With MS2, we obtain for V$_{\mathrm{Si}}^{×}$ in chalcopyrite magnesium silicon nitride (supercell size: 32 atoms, reference: pure elements) (remark: doubtful: it includes the strain energy of another functional's geometry) a ΔE$_{f}$ of 10.20 eV.